Calculated properties

formula & space group & method & interband ε$_2$ at 3 eV & interband ε$_2$ at 5 eV \\
\hline
tetragonal intermetallic Er$_2$Au$_2$Sn & P4$_2$/mnm & r2SCAN & 14 & 5.5 \\